Calculated properties

a vacant O site with SH introduced, near the interface of amorphous HfO2 on amorphous In2O3 (0.6 Å into the amorphous In2O3 from interface 1) was studied in HISS (remark: one site in one model; shallow levels aren't counted; the passivant doesn't stay bonded at the defect; includes a wider rearrangement of the stack; a more oxidized form may be more stable; its depth differs with its charge), where its stable charge state at the a-In2O3 VBM equals 6 e.